Formula, Space group, Case, Functional, Remark, Electron affinity [eV]
La5Li5Si4N12, No. 117, "(101) facet, terminated by Li over La, N, LiSi (out of LiLaSiN2) and N, from the bulk band edges", r2SCAN meta-GGA, -, 0.8
celestine (SrSO4), No. 62, "(100) facet, terminated by O over S, 2 O and Sr, from the bulk band edges", r2SCAN meta-GGA, -, 2.4
Mn2GeS4, No. 62, "(100) facet, terminated by Mn over 2 S, from the bulk band edges", HSE06 hybrid DFT, -, 4.5
ZrSnS3, Pnma, "(001) surface, ending in S over Sn, from the bulk band edges", r²SCAN+rVV10, -, 4.6
In7GeIrO8, No. 216, "(110) facet, terminated by half a layer of In4O2 over O, from the bulk band edges", HSE06 hybrid DFT, -, 3.7
Ca4P2Te, I-42d, "(110) surface, ending in half a plane of Ca over P, Ca, Te, Ca, P, 2 Ca and P, from the bulk band edges", r²SCAN+rVV10, -, 1.2
TiLu2O5, No. 62, "(001) facet, terminated by O over Lu, from the bulk band edges", r2SCAN meta-GGA, -, 2.6
ZnAg2SiTe4, No. 82, "(112) facet, terminated by Te over 2 Te, from the bulk band edges", r²SCAN+rVV10, -, 4.3
MoK2O4, No. 12, "(001) facet, terminated by 2 O over KMo, from the bulk band edges", r2SCAN meta-GGA, -, 2.5
CuP10, No. 2, "(011) facet, terminated by P over 3 P, from the bulk band edges", HSE06 hybrid DFT, -, 3.8
Na6(PO4)2·H2O, No. 15, "(110) facet, terminated by half a layer of O over half a layer of O and H, from the bulk band edges", HSE06 hybrid DFT, -, 0.9
BaCuP2O7, P-1, "(01-1) surface, ending in O over O, Ba and CuPO2, from the bulk band edges", HSE06 hybrid DFT, -, 3.2
C14H6K2O18Tb2, No. 2, "(001) facet, terminated by O over O and C, from the bulk band edges", r²SCAN+rVV10, 4f levels left out, 3.8
AlCuTeSe, No. 9, "(11-1) facet, terminated by Cu over Se, from the bulk band edges", r2SCAN meta-GGA, -, 3.5
Cs3PuO4(OH)2·3H2O, No. 15, "(111) facet, terminated by H (out of OH) over O (out of OH), H (out of OH), CsH, H, O (out of OH) and H, from the bulk band edges", HSE06 hybrid DFT, -, 1.9
Sm2OS2, No. 14, "(100) facet, terminated by S over Sm, from the bulk band edges", r2SCAN meta-GGA, 4f levels left out, 2.4
MoCu3La4O12, No. 11, "(011) facet, terminated by O over 2 O and La2MoO, from the bulk band edges", HSE06 hybrid DFT, -, 4.0
Ca2Fe(PO4)2·4H2O, P-1, "(001) surface, ending in O over OH, from the bulk band edges", HSE06 hybrid DFT, -, 1.8
OsSbS, P21/c, "(100) surface, ending in Sb over Os, from the bulk band edges", HSE06 hybrid DFT, -, 3.3
BaCaO2, Pnma, "(102) surface, ending in Ba over O, Ba and O, from the bulk band edges", r2SCAN meta-GGA, -, 0.2
LaSr2SbO6, No. 14, "(010) facet, terminated by O over O and SrO, from the bulk band edges", HSE06 hybrid DFT, -, 1.2
WAl2O6, No. 162, "(10-10) facet, terminated by AlO2 over WO2, from the bulk band edges", HSE06 hybrid DFT, -, 3.0
LaGaOSe2, Pca21, "(010) surface, ending in Se over Ga, from the bulk band edges", r2SCAN meta-GGA, -, 4.9
MoLa2O5, No. 87, "(101) facet, terminated by O over La, from the bulk band edges", HSE06 hybrid DFT, -, 2.8